Simulation summary

Crystal  Theory  Remark  Result
N(CH3)2 transfer from adsorbed AlH(N(CH3)2) to the Mo(110) surface (leaving adsorbed AlH)  harmonic transition-state theory on rev-vdW-DF2  this method missed its lab check on barriers; a bond is so stretched that an adsorbate may be little more than its pieces; the barrier may be far too high, as the path may not begin at the reactant's lowest pose  decadic logarithm of the forward rate coefficient in s⁻¹ at 200 °C 6.9; decadic logarithm of the forward rate coefficient in s⁻¹ at 300 °C 8.0; decadic logarithm of the forward rate coefficient in s⁻¹ at 400 °C 8.7
surface decomposition of Ru(CH3)* to Ru* + CH3* over Ru(0001)  harmonic transition-state theory on r2SCAN+rVV10//rev-vdW-DF2  the same calculation in rev-vdW-DF2 missed its lab check on barriers  decadic logarithm of the forward rate coefficient in s⁻¹ at 200 °C 6.6; decadic logarithm of the forward rate coefficient in s⁻¹ at 300 °C 7.5; decadic logarithm of the forward rate coefficient in s⁻¹ at 400 °C 8.2; log10 of the backward rate constant in site⁻¹ s⁻¹ at 300 °C and unit coverages 7.5